Relaxed structures from a DFT study of an adatom of Al on the S face on free-standing monolayer MoSSe (Janus 2H)

They can include metastable forms and reference structures, such as a clean host or a free molecule. Learned potentials proposed many of the starting structures, and made any amorphous part.

A slab (AlMo36S36Se36, charge +2, net moment 1 μB), relaxed in r2SCAN+rVV10:
109
Lattice="19.4219 0 0 -9.7109 16.8198 0 0 0 19" pbc="T T F"
Se 0.001 1.873 7.241
Se 3.24 1.87 7.209
Se 6.474 1.871 7.18
Se 9.712 1.871 7.167
Se 12.949 1.871 7.18
Se 16.183 1.87 7.209
Se -1.623 4.661 7.202
Se 1.624 4.661 7.202
Se 4.858 4.67 7.18
Se 8.094 4.672 7.165
Se 11.329 4.672 7.164
Se 14.565 4.67 7.18
Se -3.238 7.472 7.173
Se 0.001 7.465 7.179
Se 3.239 7.472 7.173
Se 6.477 7.474 7.167
Se 9.712 7.474 7.164
Se 12.946 7.474 7.167
Se -4.858 10.278 7.173
Se -1.62 10.277 7.17
Se 1.621 10.277 7.17
Se 4.86 10.279 7.173
Se 8.096 10.277 7.18
Se 11.328 10.277 7.18
Se -6.485 13.083 7.202
Se -3.245 13.087 7.179
Se 0.001 13.084 7.17
Se 3.246 13.087 7.179
Se 6.486 13.083 7.202
Se 9.712 13.079 7.209
Se -8.088 15.883 7.241
Se -4.862 15.894 7.202
Se -1.62 15.888 7.173
Se 1.621 15.888 7.173
Se 4.863 15.894 7.202
Se 8.089 15.883 7.241
Mo 0.001 0 8.91
Mo 3.256 0.021 8.918
Mo 6.484 0.005 8.877
Mo 9.712 0.004 8.862
Mo 12.939 0.005 8.877
Mo 16.167 0.021 8.917
Mo 1.647 2.808 8.918
Mo 4.87 2.811 8.887
Mo 8.098 2.808 8.863
Mo 11.325 2.808 8.863
Mo 14.553 2.811 8.887
Mo 17.776 2.808 8.918
Mo 0.001 5.603 8.886
Mo 3.247 5.612 8.877
Mo 6.481 5.608 8.863
Mo 9.712 5.606 8.857
Mo 12.942 5.608 8.863
Mo 16.177 5.612 8.877
Mo -1.62 8.408 8.865
Mo 1.621 8.408 8.865
Mo 4.86 8.407 8.862
Mo 8.095 8.403 8.863
Mo 11.328 8.403 8.863
Mo 14.563 8.407 8.862
Mo -3.239 11.212 8.865
Mo 0.001 11.213 8.861
Mo 3.24 11.212 8.865
Mo 6.474 11.202 8.877
Mo 9.712 11.197 8.887
Mo 12.949 11.202 8.877
Mo -4.858 14.018 8.885
Mo -1.618 14.019 8.865
Mo 1.619 14.019 8.865
Mo 4.859 14.018 8.885
Mo 8.103 13.989 8.917
Mo 11.32 13.989 8.918
S 3.279 1.892 10.431
S 6.497 1.876 10.399
S 9.712 1.873 10.387
S 12.926 1.876 10.399
S 16.144 1.892 10.431
S -1.635 4.7 10.412
S 1.636 4.7 10.412
S 4.874 4.688 10.399
S 8.1 4.676 10.386
S 11.323 4.676 10.386
S 14.549 4.688 10.399
S -3.242 7.485 10.392
S 0.001 7.483 10.394
S 3.244 7.485 10.392
S 6.478 7.473 10.387
S 9.712 7.467 10.386
S 12.945 7.473 10.387
S -4.85 10.269 10.391
S -1.617 10.279 10.386
S 1.618 10.279 10.386
S 4.851 10.269 10.392
S 8.088 10.255 10.399
S 11.335 10.255 10.399
S 9.712 13.034 10.431
S -6.457 13.053 10.412
S -3.229 13.078 10.394
S 0.001 13.081 10.386
S 3.231 13.078 10.394
S 6.459 13.053 10.412
S -4.822 15.885 10.412
S -1.607 15.886 10.392
S 1.608 15.886 10.392
S 4.824 15.885 10.412
S 0.001 1.91 10.456
S -8.056 15.864 10.455
S 8.057 15.864 10.455
Al 0 -0.001 11.836

A slab (AlMo36S36Se36, charge +2, net moment 1 μB), relaxed in r2SCAN+rVV10:
109
Lattice="19.4219 0 0 -9.7109 16.8198 0 0 0 19" pbc="T T F"
Se 8.093 4.674 7.145
Se 6.476 7.474 7.145
Se 9.71 7.474 7.145
Se -4.858 10.277 7.149
Se -1.618 10.274 7.149
Se 1.622 10.277 7.149
Se -3.24 13.084 7.149
Se 0.004 13.084 7.149
Se -1.618 15.889 7.149
Se 0.004 1.871 7.238
Se 3.234 1.877 7.182
Se 6.473 1.872 7.152
Se 9.712 1.872 7.152
Se 12.952 1.877 7.182
Se 16.181 1.871 7.238
Se -1.618 4.657 7.198
Se 1.624 4.665 7.182
Se 4.856 4.672 7.156
Se 11.329 4.672 7.156
Se 14.562 4.665 7.182
Se -3.238 7.465 7.163
Se 0.002 7.465 7.163
Se 3.24 7.473 7.152
Se 12.946 7.473 7.152
Se 4.859 10.278 7.152
Se 8.093 10.278 7.156
Se 11.327 10.278 7.152
Se -6.483 13.086 7.163
Se 3.247 13.085 7.163
Se 6.483 13.081 7.182
Se 9.703 13.081 7.182
Se -8.105 15.892 7.198
Se -4.863 15.891 7.163
Se 1.627 15.891 7.163
Se 4.869 15.892 7.198
Se 8.093 15.881 7.238
Mo 6.477 0.004 8.846
Mo 9.709 0.004 8.846
Mo 8.093 2.808 8.842
Mo 6.478 5.608 8.842
Mo 9.708 5.608 8.842
Mo -1.618 8.409 8.848
Mo 1.623 8.41 8.846
Mo 4.86 8.407 8.842
Mo 8.093 8.405 8.842
Mo 11.326 8.407 8.842
Mo 14.562 8.41 8.846
Mo -3.238 11.212 8.839
Mo 0.002 11.212 8.839
Mo 3.24 11.209 8.846
Mo 12.946 11.209 8.846
Mo -4.856 14.017 8.848
Mo -1.618 14.017 8.839
Mo 1.62 14.017 8.848
Mo 3.241 0.004 8.874
Mo 12.945 0.003 8.874
Mo -1.618 2.819 8.919
Mo 1.652 2.822 8.899
Mo 4.869 2.808 8.858
Mo 11.317 2.808 8.858
Mo 14.534 2.822 8.899
Mo 0.006 5.607 8.874
Mo 3.248 5.615 8.858
Mo 12.938 5.615 8.858
Mo 16.18 5.608 8.874
Mo 6.473 11.199 8.858
Mo 9.713 11.199 8.858
Mo 4.857 14.011 8.874
Mo 8.093 13.978 8.899
Mo 11.329 14.011 8.874
Mo -9.696 16.811 8.918
Mo 6.46 16.811 8.918
S 3.28 1.875 10.396
S 6.489 1.87 10.372
S 9.697 1.87 10.372
S 12.906 1.875 10.396
S -1.618 4.709 10.413
S 1.646 4.705 10.396
S 4.873 4.682 10.377
S 8.093 4.675 10.366
S 11.313 4.682 10.377
S 14.54 4.706 10.396
S -3.242 7.49 10.378
S 0.006 7.49 10.378
S 3.246 7.487 10.372
S 6.478 7.473 10.366
S 9.708 7.473 10.366
S 12.94 7.487 10.372
S -4.854 10.279 10.366
S -1.618 10.282 10.365
S 1.618 10.279 10.366
S 4.85 10.265 10.372
S 8.093 10.259 10.377
S 11.336 10.265 10.372
S 6.459 13.042 10.396
S 9.727 13.042 10.396
S -6.463 13.07 10.378
S -3.233 13.08 10.365
S -0.003 13.08 10.365
S 3.227 13.07 10.378
S -8.059 15.866 10.413
S -4.839 15.882 10.378
S -1.618 15.884 10.366
S 1.603 15.882 10.378
S 4.823 15.866 10.413
S 0.023 1.881 10.456
S 16.163 1.881 10.456
S 8.093 15.859 10.455
Al 17.804 0.933 11.855

A slab (AlMo36S36Se36, net moment 1 μB), relaxed in r2SCAN+rVV10:
109
Lattice="19.4219 0 0 -9.7109 16.8198 0 0 0 19" pbc="T T F"
Se 3.241 1.87 7.039
Se 6.475 1.869 7.023
Se 9.711 1.869 7.015
Se 12.948 1.869 7.023
Se 16.182 1.871 7.039
Se -1.621 4.665 7.037
Se 1.621 4.665 7.037
Se 4.857 4.672 7.023
Se 8.093 4.672 7.013
Se 11.33 4.672 7.014
Se 14.566 4.672 7.023
Se -3.237 7.475 7.019
Se 0 7.47 7.024
Se 3.238 7.474 7.019
Se 6.475 7.475 7.015
Se 9.711 7.475 7.014
Se 12.948 7.475 7.015
Se -4.856 10.279 7.019
Se -1.619 10.278 7.018
Se 1.619 10.278 7.018
Se 4.856 10.279 7.019
Se 8.093 10.277 7.023
Se 11.33 10.277 7.023
Se -6.481 13.083 7.037
Se -3.241 13.084 7.024
Se 0 13.083 7.018
Se 3.242 13.085 7.024
Se 6.481 13.083 7.037
Se 9.711 13.078 7.039
Se -4.86 15.891 7.037
Se -1.619 15.886 7.019
Se 1.62 15.886 7.019
Se 4.861 15.891 7.037
Se 0.001 1.864 7.072
Se -8.097 15.887 7.072
Se 8.098 15.888 7.072
Mo 3.255 0.02 8.738
Mo 6.482 0.001 8.715
Mo 9.711 0.002 8.708
Mo 12.941 0.001 8.715
Mo 16.169 0.021 8.738
Mo 1.646 2.808 8.738
Mo 4.866 2.809 8.721
Mo 8.097 2.806 8.706
Mo 11.326 2.806 8.706
Mo 14.557 2.808 8.721
Mo 17.777 2.809 8.738
Mo -3.241 5.612 8.715
Mo 0 5.606 8.723
Mo 3.243 5.612 8.715
Mo 6.479 5.608 8.706
Mo 9.711 5.606 8.704
Mo 12.944 5.608 8.706
Mo -4.857 8.409 8.708
Mo -1.619 8.41 8.708
Mo 1.62 8.41 8.709
Mo 4.858 8.409 8.708
Mo 8.094 8.405 8.706
Mo 11.329 8.405 8.706
Mo -6.471 11.206 8.715
Mo -3.237 11.212 8.709
Mo 0 11.213 8.708
Mo 3.237 11.212 8.708
Mo 6.472 11.206 8.715
Mo 9.712 11.202 8.721
Mo -4.855 14.017 8.723
Mo -1.617 14.017 8.708
Mo 1.618 14.017 8.709
Mo 4.856 14.016 8.723
Mo 8.102 13.99 8.738
Mo 11.32 13.99 8.738
Mo 0.001 0.001 8.763
S 6.489 1.873 10.235
S 9.711 1.872 10.228
S 12.933 1.873 10.235
S -1.629 4.689 10.244
S 1.631 4.689 10.244
S 4.867 4.683 10.235
S 8.096 4.674 10.227
S 11.327 4.674 10.227
S 14.556 4.683 10.234
S -3.239 7.481 10.232
S 0 7.482 10.233
S 3.24 7.481 10.232
S 6.477 7.474 10.228
S 9.711 7.471 10.227
S 12.946 7.473 10.228
S -4.851 10.274 10.232
S -1.618 10.278 10.229
S 1.619 10.279 10.229
S 4.852 10.274 10.232
S 8.089 10.263 10.234
S 11.334 10.264 10.235
S -6.465 13.063 10.244
S -3.23 13.078 10.233
S 0 13.082 10.229
S 3.231 13.078 10.233
S 6.466 13.064 10.244
S -4.835 15.887 10.244
S -1.612 15.884 10.232
S 1.613 15.884 10.232
S 4.836 15.887 10.244
S 0 1.907 10.27
S 3.267 1.885 10.261
S 16.157 1.886 10.261
S 9.711 13.048 10.261
S -8.06 15.866 10.269
S 8.061 15.866 10.269
Al 0 -0.001 11.987

A slab (AlMo36S36Se36, net moment 1 μB), relaxed in r2SCAN+rVV10:
109
Lattice="19.4219 0 0 -9.7109 16.8198 0 0 0 19" pbc="T T F"
Se -0.001 1.87 7.047
Se 3.24 1.87 7.007
Se 6.474 1.869 6.995
Se 9.711 1.869 6.995
Se 12.946 1.87 7.007
Se 16.186 1.87 7.046
Se -1.618 4.664 7.024
Se 1.621 4.672 7.01
Se 4.856 4.674 6.995
Se 8.093 4.673 6.989
Se 11.329 4.673 6.995
Se 14.564 4.672 7.009
Se -3.237 7.472 7.003
Se 0 7.471 7.004
Se 3.238 7.476 6.994
Se 6.475 7.476 6.989
Se 9.711 7.476 6.989
Se 12.948 7.476 6.994
Se -4.855 10.279 6.995
Se -1.618 10.277 6.996
Se 1.619 10.279 6.995
Se 4.855 10.279 6.995
Se 8.093 10.278 6.996
Se 11.33 10.279 6.995
Se -6.478 13.085 7.005
Se -3.238 13.083 6.996
Se 0.002 13.083 6.996
Se 3.241 13.085 7.005
Se 6.476 13.08 7.008
Se 9.71 13.08 7.008
Se -8.099 15.89 7.025
Se -4.858 15.887 7.003
Se -1.618 15.885 6.995
Se 1.622 15.887 7.003
Se 4.863 15.89 7.025
Se 8.093 15.888 7.051
Mo 3.244 0.004 8.701
Mo 6.477 0 8.687
Mo 9.708 0 8.687
Mo 12.941 0.004 8.701
Mo 16.168 -0.001 8.735
Mo -1.619 2.818 8.731
Mo 1.645 2.815 8.706
Mo 4.862 2.807 8.69
Mo 8.093 2.807 8.681
Mo 11.323 2.807 8.69
Mo 14.54 2.815 8.705
Mo -3.239 5.61 8.703
Mo 0.003 5.61 8.704
Mo 3.244 5.613 8.689
Mo 6.476 5.609 8.681
Mo 9.709 5.609 8.681
Mo 12.941 5.613 8.689
Mo -4.858 8.411 8.687
Mo -1.618 8.412 8.689
Mo 1.621 8.411 8.687
Mo 4.858 8.409 8.683
Mo 8.093 8.407 8.68
Mo 11.327 8.409 8.683
Mo -6.472 11.211 8.686
Mo -3.237 11.213 8.685
Mo 0 11.213 8.685
Mo 3.236 11.211 8.686
Mo 6.472 11.206 8.691
Mo 9.713 11.206 8.691
Mo -4.853 14.017 8.691
Mo -1.618 14.016 8.684
Mo 1.617 14.017 8.69
Mo 4.858 14.009 8.704
Mo 8.093 13.984 8.705
Mo 11.327 14.008 8.704
Mo -9.694 16.818 8.735
S 3.263 1.874 10.221
S 6.483 1.872 10.206
S 9.703 1.872 10.206
S 12.922 1.874 10.221
S -1.619 4.696 10.236
S 1.638 4.69 10.219
S 4.864 4.679 10.208
S 8.093 4.675 10.203
S 11.321 4.679 10.207
S 14.548 4.69 10.219
S -3.24 7.486 10.213
S 0.003 7.486 10.213
S 3.243 7.481 10.208
S 6.477 7.475 10.203
S 9.708 7.475 10.203
S 12.942 7.481 10.207
S -4.855 10.279 10.207
S -1.618 10.281 10.208
S 1.619 10.279 10.207
S 4.852 10.272 10.208
S 8.093 10.267 10.207
S 11.334 10.272 10.207
S -6.468 13.073 10.213
S -3.233 13.081 10.207
S -0.003 13.081 10.207
S 3.231 13.073 10.213
S 6.469 13.058 10.223
S 9.716 13.058 10.223
S -8.068 15.873 10.235
S -4.845 15.885 10.213
S -1.618 15.884 10.207
S 1.609 15.885 10.213
S 4.831 15.874 10.235
S 8.092 15.861 10.247
S 0.019 1.885 10.253
S 16.166 1.885 10.253
Al 17.804 0.919 12.011

A slab (AlMo36S36Se36, charge +1), relaxed in r2SCAN+rVV10:
109
Lattice="19.4219 0 0 -9.7109 16.8198 0 0 0 19" pbc="T T F"
Se 0.002 1.864 7.031
Se 3.239 1.869 7.004
Se 6.475 1.868 6.987
Se 9.713 1.868 6.981
Se 12.95 1.87 6.987
Se 16.186 1.871 7.004
Se -1.62 4.666 7.002
Se 1.621 4.664 7.002
Se 4.856 4.671 6.987
Se 8.093 4.671 6.978
Se 11.33 4.672 6.978
Se 14.567 4.673 6.988
Se -3.237 7.475 6.989
Se 0 7.47 6.993
Se 3.236 7.474 6.987
Se 6.473 7.475 6.981
Se 9.711 7.474 6.979
Se 12.948 7.476 6.982
Se -4.857 10.28 6.989
Se -1.62 10.279 6.99
Se 1.619 10.279 6.989
Se 4.856 10.279 6.987
Se 8.093 10.277 6.988
Se 11.328 10.278 6.989
Se -6.482 13.083 7.003
Se -3.242 13.085 6.994
Se 0 13.083 6.989
Se 3.242 13.085 6.992
Se 6.482 13.084 7.001
Se 9.711 13.079 7.005
Se -8.097 15.887 7.031
Se -4.861 15.889 7.003
Se -1.619 15.885 6.988
Se 1.621 15.886 6.987
Se 4.863 15.891 7.001
Se 8.099 15.888 7.03
Mo 0.001 0 8.722
Mo 3.248 0.015 8.705
Mo 6.479 0.002 8.684
Mo 9.712 0.001 8.676
Mo 12.946 0.003 8.683
Mo 16.177 0.016 8.703
Mo 1.639 2.805 8.704
Mo 4.865 2.807 8.686
Mo 8.096 2.804 8.673
Mo 11.328 2.805 8.673
Mo 14.559 2.809 8.686
Mo 17.787 2.806 8.705
Mo 0.001 5.603 8.69
Mo 3.242 5.608 8.683
Mo 6.478 5.607 8.673
Mo 9.711 5.605 8.669
Mo 12.945 5.608 8.674
Mo 16.181 5.609 8.684
Mo -1.62 8.409 8.682
Mo 1.62 8.409 8.681
Mo 4.857 8.408 8.676
Mo 8.093 8.405 8.673
Mo 11.328 8.406 8.674
Mo 14.564 8.409 8.678
Mo -3.239 11.213 8.682
Mo 0 11.213 8.681
Mo 3.239 11.213 8.68
Mo 6.474 11.208 8.683
Mo 9.71 11.202 8.687
Mo 12.946 11.207 8.685
Mo -4.859 14.018 8.691
Mo -1.619 14.018 8.681
Mo 1.62 14.018 8.68
Mo 4.86 14.019 8.689
Mo 8.101 14 8.704
Mo 11.321 13.999 8.706
S 0.002 1.896 10.242
S 3.265 1.883 10.228
S 6.487 1.874 10.205
S 9.712 1.872 10.197
S 12.937 1.874 10.204
S 16.16 1.885 10.227
S -1.627 4.685 10.215
S 1.629 4.684 10.215
S 4.867 4.679 10.204
S 8.096 4.673 10.195
S 11.326 4.674 10.195
S 14.556 4.68 10.205
S -3.241 7.479 10.205
S 0 7.477 10.206
S 3.241 7.478 10.203
S 6.476 7.473 10.197
S 9.71 7.47 10.195
S 12.945 7.474 10.199
S -4.855 10.274 10.205
S -1.619 10.279 10.204
S 1.619 10.279 10.203
S 4.854 10.273 10.203
S 8.09 10.264 10.205
S 11.329 10.264 10.206
S -6.468 13.067 10.216
S -3.235 13.082 10.207
S 0.001 13.083 10.203
S 3.236 13.082 10.205
S 6.468 13.067 10.214
S 9.71 13.05 10.229
S -8.069 15.871 10.242
S -4.839 15.887 10.215
S -1.612 15.887 10.204
S 1.616 15.887 10.203
S 4.842 15.888 10.213
S 8.07 15.872 10.24
Al -9.71 16.817 12.022

A slab (AlMo36S36Se36, charge +1), relaxed in r2SCAN+rVV10:
109
Lattice="19.4219 0 0 -9.7109 16.8198 0 0 0 19" pbc="T T F"
Se 8.092 4.671 6.946
Se 6.473 7.475 6.946
Se 9.711 7.475 6.947
Se 0.001 1.868 7.006
Se 3.237 1.87 6.97
Se 6.474 1.867 6.955
Se 9.712 1.867 6.954
Se 12.95 1.871 6.967
Se 16.189 1.869 7.005
Se -1.618 4.662 6.987
Se 1.62 4.67 6.97
Se 4.854 4.671 6.954
Se 11.33 4.672 6.953
Se 14.565 4.672 6.969
Se -3.237 7.471 6.967
Se -0.001 7.47 6.967
Se 3.235 7.475 6.955
Se 12.949 7.476 6.955
Se -4.855 10.279 6.961
Se -1.619 10.277 6.963
Se 1.617 10.279 6.959
Se 4.854 10.279 6.954
Se 8.092 10.278 6.953
Se 11.33 10.279 6.955
Se -6.477 13.084 6.967
Se -3.238 13.082 6.964
Se 0.002 13.083 6.962
Se 3.242 13.086 6.964
Se 6.477 13.082 6.967
Se 9.711 13.08 6.969
Se -8.1 15.889 6.986
Se -4.86 15.886 6.967
Se -1.618 15.884 6.959
Se 1.624 15.887 6.964
Se 4.867 15.891 6.984
Se 8.095 15.887 7.004
Mo 8.093 2.805 8.643
Mo 11.324 2.805 8.65
Mo 6.476 5.607 8.64
Mo 9.709 5.607 8.639
Mo 4.857 8.409 8.642
Mo 8.092 8.407 8.639
Mo 11.327 8.408 8.643
Mo 3.238 11.212 8.65
Mo 6.473 11.206 8.65
Mo 3.239 0.004 8.667
Mo 6.476 0.002 8.652
Mo 9.711 0.002 8.65
Mo 12.948 0.005 8.664
Mo -1.616 2.812 8.695
Mo 1.639 2.814 8.67
Mo 4.862 2.805 8.652
Mo 14.548 2.815 8.668
Mo 0.005 5.606 8.667
Mo 3.242 5.61 8.652
Mo 12.942 5.611 8.651
Mo 16.18 5.606 8.666
Mo -1.619 8.408 8.657
Mo 1.621 8.41 8.651
Mo 14.563 8.409 8.652
Mo -3.238 11.212 8.654
Mo 0.001 11.213 8.653
Mo 9.711 11.205 8.651
Mo 12.946 11.21 8.652
Mo -4.856 14.016 8.658
Mo -1.618 14.017 8.653
Mo 1.621 14.018 8.655
Mo 4.86 14.013 8.664
Mo 8.094 13.994 8.667
Mo 11.328 14.012 8.666
Mo -9.702 16.815 8.695
Mo 6.47 16.816 8.693
S 0.02 1.879 10.218
S 3.26 1.876 10.188
S 6.482 1.872 10.172
S 9.705 1.872 10.171
S 12.927 1.876 10.185
S 16.169 1.88 10.216
S -1.618 4.693 10.202
S 1.637 4.687 10.187
S 4.866 4.677 10.17
S 8.093 4.674 10.164
S 11.32 4.677 10.17
S 14.548 4.687 10.186
S -3.242 7.481 10.181
S 0.004 7.481 10.181
S 3.244 7.48 10.172
S 6.476 7.473 10.164
S 9.707 7.473 10.164
S 12.94 7.479 10.172
S -4.858 10.277 10.176
S -1.618 10.28 10.178
S 1.621 10.278 10.174
S 4.855 10.271 10.17
S 8.092 10.267 10.17
S 11.329 10.27 10.172
S -6.471 13.074 10.181
S -3.235 13.081 10.178
S 0.001 13.082 10.176
S 3.236 13.076 10.178
S 6.47 13.059 10.185
S 9.715 13.058 10.186
S -8.075 15.874 10.202
S -4.848 15.886 10.181
S -1.617 15.887 10.175
S 1.613 15.887 10.178
S 4.841 15.875 10.198
S 8.094 15.863 10.216
Al 17.798 0.929 12.054

A slab (AlMo36S36Se36, charge +2, net moment 1 μB), relaxed in HSE06:
109
Lattice="19.289 0 0 -9.6445 16.7047 0 0 0 19" pbc="T T F"
Se 0 1.858 7.241
Se 3.216 1.857 7.207
Se 6.429 1.857 7.175
Se 9.644 1.857 7.161
Se 12.86 1.857 7.175
Se 16.072 1.857 7.207
Se -1.612 4.628 7.199
Se 1.612 4.628 7.199
Se 4.824 4.638 7.175
Se 8.038 4.64 7.159
Se 11.251 4.64 7.159
Se 14.465 4.638 7.175
Se -3.216 7.42 7.168
Se 0 7.413 7.175
Se 3.216 7.42 7.168
Se 6.431 7.423 7.161
Se 9.644 7.423 7.159
Se 12.857 7.423 7.162
Se -4.826 10.208 7.168
Se -1.609 10.206 7.165
Se 1.609 10.207 7.165
Se 4.825 10.208 7.168
Se 8.039 10.207 7.175
Se 11.249 10.207 7.175
Se -6.442 12.994 7.199
Se -3.224 12.997 7.175
Se 0 12.994 7.165
Se 3.224 12.997 7.175
Se 6.441 12.994 7.199
Se 9.644 12.99 7.207
Se -8.035 15.774 7.241
Se -4.83 15.785 7.198
Se -1.609 15.779 7.167
Se 1.609 15.779 7.168
Se 4.83 15.785 7.199
Se 8.034 15.775 7.241
Mo 9.644 0.003 8.849
Mo 8.042 2.787 8.849
Mo 11.247 2.787 8.849
Mo 6.435 5.569 8.849
Mo 9.644 5.567 8.843
Mo 12.853 5.569 8.85
Mo 4.825 8.35 8.849
Mo 8.038 8.346 8.85
Mo 11.251 8.346 8.85
Mo 14.464 8.35 8.849
Mo 0 11.136 8.847
Mo 0 -0.001 8.905
Mo 3.233 0.02 8.908
Mo 6.439 0.003 8.864
Mo 12.85 0.003 8.865
Mo 16.056 0.02 8.908
Mo 1.635 2.789 8.908
Mo 4.836 2.791 8.875
Mo 14.453 2.791 8.875
Mo 17.654 2.789 8.909
Mo 0 5.565 8.874
Mo 3.223 5.573 8.865
Mo 16.066 5.574 8.865
Mo -1.61 8.351 8.852
Mo 1.609 8.351 8.852
Mo -3.217 11.135 8.852
Mo 3.217 11.135 8.852
Mo 6.428 11.126 8.865
Mo 9.644 11.12 8.875
Mo 12.86 11.126 8.865
Mo -4.825 13.921 8.874
Mo -1.607 13.922 8.852
Mo 1.607 13.922 8.852
Mo 4.824 13.921 8.874
Mo 8.046 13.893 8.908
Mo 11.243 13.893 8.908
S 0 1.897 10.436
S 3.258 1.88 10.413
S 6.453 1.862 10.379
S 9.644 1.859 10.366
S 12.835 1.863 10.379
S 16.031 1.88 10.413
S 8.044 4.643 10.365
S 11.245 4.643 10.365
S -1.625 4.67 10.394
S 1.624 4.67 10.394
S 4.841 4.656 10.379
S 14.448 4.656 10.38
S -3.221 7.434 10.372
S 0 7.433 10.374
S 3.221 7.434 10.372
S 6.433 7.422 10.366
S 9.644 7.416 10.365
S 12.856 7.422 10.366
S -4.816 10.197 10.372
S -1.606 10.208 10.366
S 1.606 10.208 10.366
S 4.816 10.197 10.372
S 8.031 10.183 10.38
S 11.257 10.184 10.38
S 9.644 12.942 10.413
S -6.412 12.962 10.394
S -3.207 12.987 10.374
S 0 12.991 10.366
S 3.206 12.987 10.374
S 6.411 12.962 10.394
S -8.001 15.755 10.436
S -4.787 15.775 10.394
S -1.596 15.776 10.371
S 1.595 15.776 10.371
S 4.787 15.775 10.394
S 8.001 15.755 10.436
Al 0 -0.001 11.841

A slab (AlMo36S36Se36, charge +1), relaxed in HSE06:
109
Lattice="19.289 0 0 -9.6445 16.7047 0 0 0 19" pbc="T T F"
Se 9.645 1.856 6.947
Se 8.038 4.64 6.945
Se 11.252 4.64 6.945
Se 6.43 7.423 6.947
Se 9.644 7.423 6.945
Se 12.859 7.424 6.947
Se 0 1.848 7.002
Se 3.215 1.856 6.973
Se 6.43 1.856 6.954
Se 12.861 1.857 6.954
Se 16.075 1.857 6.973
Se -1.609 4.632 6.969
Se 1.61 4.631 6.968
Se 4.823 4.639 6.954
Se 14.466 4.639 6.954
Se -3.215 7.422 6.952
Se 0 7.417 6.956
Se 3.215 7.422 6.952
Se -4.824 10.209 6.951
Se -1.608 10.208 6.95
Se 1.608 10.208 6.95
Se 4.824 10.209 6.952
Se 8.038 10.208 6.954
Se 11.251 10.208 6.954
Se -6.438 12.994 6.968
Se -3.221 12.996 6.956
Se 0 12.993 6.95
Se 3.221 12.996 6.956
Se 6.439 12.994 6.968
Se 9.645 12.991 6.974
Se -8.044 15.779 7.002
Se -4.829 15.782 6.968
Se -1.609 15.777 6.951
Se 1.61 15.778 6.951
Se 4.829 15.782 6.968
Se 8.044 15.78 7.002
Mo 6.434 0.002 8.641
Mo 9.645 0.001 8.633
Mo 12.856 0.002 8.641
Mo 4.831 2.789 8.645
Mo 8.04 2.786 8.632
Mo 11.25 2.786 8.632
Mo 14.459 2.789 8.646
Mo 0 5.565 8.647
Mo 3.22 5.57 8.641
Mo 6.433 5.569 8.632
Mo 9.645 5.568 8.628
Mo 12.856 5.569 8.632
Mo 16.07 5.571 8.641
Mo 8.038 8.348 8.632
Mo 11.251 8.349 8.632
Mo -1.609 8.351 8.635
Mo 1.608 8.351 8.635
Mo 4.824 8.351 8.633
Mo 14.465 8.351 8.633
Mo -3.216 11.136 8.635
Mo 0 11.136 8.633
Mo 3.216 11.136 8.635
Mo 6.43 11.131 8.641
Mo 9.644 11.126 8.646
Mo 12.859 11.131 8.641
Mo -4.825 13.922 8.647
Mo -1.607 13.921 8.635
Mo 1.608 13.922 8.635
Mo 4.826 13.922 8.647
Mo 0 -0.001 8.689
Mo 3.226 0.014 8.665
Mo 16.064 0.014 8.665
Mo 1.626 2.787 8.665
Mo 17.664 2.787 8.666
Mo 8.044 13.903 8.665
Mo 11.246 13.903 8.666
S 9.645 1.858 10.148
S 8.041 4.641 10.147
S 11.248 4.642 10.147
S 6.432 7.422 10.148
S 9.644 7.419 10.147
S 12.857 7.423 10.148
S -1.607 10.209 10.149
S 1.607 10.208 10.149
S 0 12.992 10.149
S 0.001 1.886 10.193
S 3.243 1.872 10.179
S 6.443 1.86 10.155
S 12.847 1.861 10.156
S 16.047 1.872 10.179
S 4.834 4.649 10.156
S 14.456 4.649 10.156
S -1.617 4.656 10.166
S 1.618 4.655 10.166
S -3.218 7.429 10.152
S 0 7.428 10.154
S 3.218 7.429 10.152
S -4.82 10.203 10.152
S 4.82 10.203 10.152
S 8.035 10.193 10.156
S 11.254 10.194 10.156
S -6.42 12.975 10.166
S -3.211 12.99 10.154
S 3.212 12.99 10.153
S 6.421 12.976 10.166
S 9.645 12.96 10.18
S -8.011 15.761 10.193
S -4.804 15.777 10.166
S -1.601 15.777 10.152
S 1.602 15.777 10.152
S 4.805 15.777 10.166
S 8.011 15.761 10.193
Al 0.002 0.001 12.055
